First-principles data

formula; space group; system; functional; remark; Ea for diffusion at constant cv [eV]
ScAl; Pm-3m; La migration by the vacancy mechanism, starting from La on Al's site and a vacancy of Al, whose lowest pair has La moved to Sc's site; RPBE on r²SCAN geometries; "the same calculation in r2SCAN missed its lab check; the whole cell distorts, so it may depend on the cell's size; may not be converged with the cell's size; an upper bound"; 1.67
HfB2; P6/mmm, no. 191; vacancy-mediated Re diffusion, on Hf's site, paired with a vacancy of Hf; DFT-r2SCAN; "this method missed its lab check; may not be converged with the cell's size"; 5.22
RuAl; Pm-3m; Hf migration by the vacancy mechanism, on Al's site, paired with a vacancy of Al; PBEsol on r²SCAN geometries; "the same calculation in r2SCAN missed its lab check; a structure wasn't relaxed in its final electronic state; the vacancy wasn't relaxed in its final electronic state"; 3.36
NbC; Fm-3m; Ge migration by the vacancy mechanism, on Nb's site, paired with a vacancy of Nb; optB86b-vdW on r²SCAN geometries; the same calculation in r2SCAN missed its lab check; 4.33
MoC; P-6m2, no. 187; vacancy-mediated Rh diffusion, on C's site, paired with a vacancy of C; DFT-r2SCAN; "this method missed its lab check; an upper bound"; 1.91
TaB2; P6/mmm, no. 191; vacancy-mediated La diffusion, on Ta's site, paired with a vacancy of Ta; RPBE on r²SCAN geometries; the same calculation in r2SCAN missed its lab check; 5.68
PtAl2; Fm-3m; Au migration by the vacancy mechanism, on Al's site, paired with a vacancy of Al; DFT-r2SCAN; "this method missed its lab check; an upper bound"; 0.85
RhAl; Pm-3m; Ga migration by the vacancy mechanism, on Al's site, paired with a vacancy of Al; RPBE on r²SCAN geometries; the same calculation in r2SCAN missed its lab check; 1.84
TaN; P-6m2, no. 187; vacancy-mediated Ga diffusion, on N's site, paired with a vacancy of N; RPBE on r²SCAN geometries; "the same calculation in r2SCAN missed its lab check; may not be converged with the cell's size"; 2.98
ZrB2; P6/mmm, no. 191; vacancy-mediated La diffusion, on Zr's site, paired with a vacancy of Zr; DFT-r2SCAN; "this method missed its lab check; may not be converged with the cell's size"; 5.78
Ni2Al3; P-3m1, no. 164; vacancy-mediated Sc diffusion, starting from Sc on Ni's site and a vacancy of Ni, whose lowest pair has Sc moved to Al's site; DFT-r2SCAN; "this method missed its lab check; may not be converged with the cell's size; an upper bound"; 0.87
RuSi; Pm-3m, no. 221; vacancy-mediated Li diffusion, on Ru's site, paired with a vacancy of Ru; PBEsol on r²SCAN geometries; "the same calculation in r2SCAN missed its lab check; an upper bound; sensitive to the numerical settings"; 3.72
Ta2C; P-3m1, no. 164; vacancy-mediated Bi diffusion, on Ta's site, paired with a vacancy of Ta; DFT-r2SCAN; this method missed its lab check; 2.74
Ti5Si3; P63/mcm; Bi migration by the vacancy mechanism, on Ti's site, paired with a vacancy of Ti; optB86b-vdW on r²SCAN geometries; the same calculation in r2SCAN missed its lab check; 2.01
TiSi; Pnma, no. 62; vacancy-mediated Sn diffusion, on Si's site, paired with a vacancy of Si, axes b < c < a; RPBE on r²SCAN geometries; the same calculation in r2SCAN missed its lab check; 2.75
Ti2N; P42/mnm, no. 136; vacancy-mediated Cr diffusion, on Ti's site, paired with a vacancy of Ti; DFT-r2SCAN; this method missed its lab check; 2.08